Computed values

Task: estimate the hybrid DFT (HSE06) result for an In2STe2(100) slab in Imm2 (4.4 Å film).
Answer: calculated lowest direct bandgap 2.525 eV